DFT results

According to LAK on r2SCAN geometries, an O atom (bonded to 3 In at 2.06 to 2.16 Å) in In2O3 in the amorphous phase (pristine structure from quench run 4) (remark: such values missed their lab check; a learned potential made the glass) has a quadrupole coupling C_Q of ¹⁷O of 4.00 MHz.

According to LAK on r2SCAN geometries, an O atom (neighbours Ga at 1.80 Å (which has 3 O), Zn at 1.90 Å (4 O), In at 2.12 Å (5 O); 2.81 Å from the defect) at an O vacancy holding one H (charge +1; as H on metal; the missing O was bonded to 2 Ga and 1 Zn; nearest metals Ga at 1.8 Å, Ga at 1.9 Å, Zn at 2.6 Å, Zn at 3.0 Å and Zn at 3.2 Å) in InGaZnO4 (amorphous, low density, 5.24 g/cm³) (remark: such values missed their lab check; a learned potential made the glass) has a quadrupole coupling C_Q of ¹⁷O of -4.12 MHz and a field-gradient asymmetry η of 0.62.

At the HSE06 on r2SCAN geometries level, an O atom (bonded to 1 In, 1 Ga and 1 Zn; 2.81 Å from the defect) at an O vacancy holding one H (charge -1; as H on metal; the missing O was bonded to 1 In, 2 Ga and 1 Zn; nearest metals Zn at 1.8 Å, In at 2.2 Å, Ga at 2.4 Å, Ga at 3.1 Å and Zn at 3.4 Å) in amorphous phase of In-Ga-Zn-O with 1:2:1 cation stoichiometry (remark: such values missed their lab check; a learned potential made the glass; it may ionize in a larger cell; metals trap two of the electrons, and in HSE06 such forms are almost never as stable as charge +1) shows a quadrupole coupling C_Q of ¹⁷O of 5.40 MHz.

According to LAK on r2SCAN geometries, an O atom (bonded to 1 In, 1 Ga and 2 Zn; 3.42 Å from the defect) at interstitial H (charge -1; as a hydroxyl; nearest metals Zn at 2.5 Å, In at 2.6 Å, In at 2.6 Å, Zn at 2.9 Å and Ga at 3.0 Å) in amorphous phase of In-Ga-Zn-O with 2:2:1 cation stoichiometry (remark: such values missed their lab check; a learned potential made the glass; metals trap two of the electrons, and in HSE06 such forms are almost never as stable as charge +1; includes a lasting rearrangement of the glass) has a quadrupole coupling C_Q of ¹⁷O of 1.81 MHz.

At the DFT-r2SCAN level, an O atom (bonded to 1 In and 3 Zn; 3.30 Å from the defect) at an O vacancy (charge +2; the missing O was bonded to 1 In, 1 Ga and 2 Zn; nearest metals Zn at 1.9 Å, Ga at 2.0 Å, In at 2.0 Å, Zn at 2.7 Å and Zn at 3.7 Å) in amorphous phase of In-Ga-Zn-O with 2:1:1 cation stoichiometry (remark: such values missed their lab check; a learned potential made the glass; includes a lasting rearrangement of the glass) shows a quadrupole coupling C_Q of ¹⁷O of 1.61 MHz and a field-gradient asymmetry η of 0.86.

According to LAK on r2SCAN geometries, an O atom (bonded to 1 In and 3 Zn; 3.91 Å from the defect) at an O vacancy (charge +2; the missing O was bonded to 2 In and 2 Zn; nearest metals In at 2.2 Å, Zn at 2.3 Å, Zn at 2.4 Å, In at 2.5 Å and In at 3.4 Å) in amorphous phase of In-Ga-Zn-O with 4:2:3 cation stoichiometry (remark: such values missed their lab check; a learned potential made the glass) has a quadrupole coupling C_Q of ¹⁷O of -3.09 MHz.

According to DFT-r2SCAN, an O atom (bonded to 3 In and 1 Zn; 2.91 Å from the defect) at interstitial H (charge -1; as H on metal; nearest metals Zn at 1.8 Å, In at 1.9 Å, In at 2.8 Å, Zn at 3.1 Å and Ga at 3.3 Å) in amorphous phase of In-Ga-Zn-O with 3:1:2 cation stoichiometry (remark: such values missed their lab check; a learned potential made the glass; usually not the lowest form at this charge) has a quadrupole coupling C_Q of ¹⁷O of -2.83 MHz and a field-gradient asymmetry η of 0.54.

At the r2SCAN with semicore states level, an O atom (bonded to 2 In and 1 Ga at 1.83 to 2.07 Å) in amorphous indium gallium oxide with an atomic In:Ga ratio of 3:1 (pristine structure from quench run 4) (remark: such values missed their lab check; a learned potential made the glass) shows a quadrupole coupling C_Q of ¹⁷O of 5.56 MHz.

At the HSE06 on r2SCAN geometries level, an O atom (bonded to 1 Ga and 3 Zn; 3.99 Å from the defect) at interstitial H (charge -1; as H on metal; nearest metals Zn at 1.6 Å, Zn at 1.7 Å, Zn at 2.9 Å, Ga at 3.0 Å and Zn at 3.2 Å) in amorphous gallium zinc oxide with an atomic Ga:Zn ratio of 1:2 (remark: such values missed their lab check; a learned potential made the glass; usually not the lowest form at this charge) shows a quadrupole coupling C_Q of ¹⁷O of 3.26 MHz.

At the HSE06 on r2SCAN geometries level, an O atom (bonded to 1 Ga and 3 Zn; 2.73 Å from the defect) at an O vacancy (charge 0; the missing O was bonded to 1 Ga and 3 Zn; nearest metals Zn at 1.5 Å, Zn at 1.6 Å, Zn at 1.9 Å, Ga at 2.6 Å and Zn at 3.1 Å) in amorphous phase of In-Ga-Zn-O with 1:3:6 cation stoichiometry (remark: such values missed their lab check; a learned potential made the glass; includes a lasting rearrangement of the glass) shows a quadrupole coupling C_Q of ¹⁷O of -3.41 MHz.

According to HSE06 on r2SCAN geometries, an O atom (bonded to 3 Ga; 3.62 Å from the defect) (the lower in coupling of 2 such) at interstitial H (charge -1; as a hydroxyl; nearest metals Ga at 2.4 Å, Ga at 2.7 Å, Ga at 2.8 Å, Ga at 2.9 Å and Ga at 3.1 Å) in Ga2O3 in the amorphous phase (remark: such values missed their lab check; a learned potential made the glass; metals trap two of the electrons, and in HSE06 such forms are almost never as stable as charge +1) has a quadrupole coupling C_Q of ¹⁷O of 4.05 MHz.

According to HSE06 on r2SCAN geometries, an O atom (bonded to 1 In and 2 Ga at 1.87 to 2.16 Å) in amorphous In-Ga oxide (In:Ga = 1:2) (defect-free, quenched sample 1) (remark: such values missed their lab check; a learned potential made the glass) has a quadrupole coupling C_Q of ¹⁷O of 3.00 MHz.

According to HSE06 on r2SCAN geometries, an O atom (bonded to 4 Zn at 1.93 to 2.08 Å) in amorphous phase of In-Ga-Zn-O with 1:1:4 cation stoichiometry (pristine structure from quench run 1) (remark: such values missed their lab check; a learned potential made the glass) has a quadrupole coupling C_Q of ¹⁷O of -0.97 MHz.

At the HSE06 on r2SCAN geometries level, an O atom (bonded to 1 In, 1 Ga and 1 Zn; 2.82 Å from the defect) at interstitial H (charge -1; as H on metal; nearest metals Ga at 1.6 Å, In at 2.2 Å, Ga at 3.0 Å, Zn at 3.0 Å and Ga at 3.3 Å) in amorphous In-Ga-Zn oxide (In:Ga:Zn = 2:3:1) (remark: such values missed their lab check; a learned potential made the glass; usually not the lowest form at this charge; includes a lasting rearrangement of the glass) shows a quadrupole coupling C_Q of ¹⁷O of 5.43 MHz.

According to r2SCAN with semicore states, an O atom (bonded to 1 In and 2 Ga at 1.88 to 2.27 Å) in amorphous indium gallium oxide with an atomic In:Ga ratio of 1:1 (pristine structure from quench run 3) (remark: such values missed their lab check; a learned potential made the glass) has a quadrupole coupling C_Q of ¹⁷O of 4.77 MHz.

At the LAK on r2SCAN geometries level, an O atom (bonded to 3 Ga; 1.96 Å from the defect) at interstitial H (charge +1; as a hydroxyl; nearest metals Ga at 2.4 Å, Ga at 2.7 Å, In at 2.8 Å, Ga at 3.1 Å and Ga at 3.4 Å) in amorphous phase of In-Ga-Zn-O with 3:2:1 cation stoichiometry (remark: such values missed their lab check; a learned potential made the glass) shows a quadrupole coupling C_Q of ¹⁷O of 2.95 MHz.